Computed values

titanium cobalt iridium antimonide (Ti4Co3IrSb4) (P-43m, #215) was studied in PET-OMat-S (machine-learned potential), where its bulk modulus B0 equals 133 GPa.
Within MACE-MPA-0 (machine-learned potential), TaIr3 intermetallic (I4/mmm, #139) is found to have a bulk modulus B0 of 373 GPa.
copper scandium aluminum selenide (Cu2ScAlSe4) (Aem2, #39) was studied in PET-OMAD-S (machine-learned potential), where its bulk modulus B0 equals 64 GPa.
Within PET-OMat-S (machine-learned potential), ordered Mg0.375Hg0.25Zn0.375S (P3m1, #156) is found to have a bulk modulus B0 of 57 GPa.
Within MACE-MPA-0 (machine-learned potential), Hf3FeCo2 intermetallic (P-3m1, #164) is found to have a bulk modulus B0 of 142 GPa.
ordered AlP0.2As0.6Sb0.2 (Imm2, #44) (in the Ga5PAs3Sb lattice) was studied in PET-OMAD-S (machine-learned potential), where its bulk modulus B0 equals 70 GPa.
Within DFT-r2SCAN, CoNi2Cu2Al5 intermetallic (P4mm, #99) is found to have a bulk modulus B0 of 158 GPa.
Within DFT-PBEsol, Tl2TeO4 (I4/mmm, #139) is found to have a bulk modulus B0 of 58 GPa.
Within DFT-PBEsol, Au4Ga3Bi3 intermetallic (P3m1, #156) (in the Au4Ga3Sb3 lattice) is found to have a bulk modulus B0 of 111 GPa.
CaBeAsH (P3m1, #156) (in the CaBePH lattice) was studied in DFT-PBEsol, where its bulk modulus B0 equals 90 GPa.
Within PET-OMat-S (machine-learned potential), PtCo3Al4 intermetallic (P4/mmm, #123) is found to have a bulk modulus B0 of 177 GPa.
Al2Se3S2 (Cm) (on the lattice of Ga2Se3S2) was studied in DFT-HSE06, where its bulk modulus B0 equals 15 GPa.